Simulation summary

C20H17N3O3 (P1) / r²SCAN+rVV10 / elastic constant C44 3.0 GPa / elastic constant C55 7.7 GPa / elastic constant C66 8.1 GPa / elastic constant C14 -0.1 GPa / elastic constant C15 -3.5 GPa / elastic constant C16 3.7 GPa
Bi1 Sc1 Sr1 (I4/mmm) / r²SCAN+rVV10 / reflectivity (450 nm) 42 % / reflectivity (550 nm) 38 % / reflectivity (633 nm) 31 % / reflectivity (650 nm) 30 %
O9 S3 Sc2 (P6_3/m) / r²SCAN / average Bader volume of Sc 8.6 Å3 / average Bader volume of S 14.8 Å3 / average Bader volume of O 16.1 Å3
Cr3 Rh2 Ru1 (P4/mmm) / r²SCAN / interband ε2 at 3 eV 24 / interband ε2 at 5 eV 7.9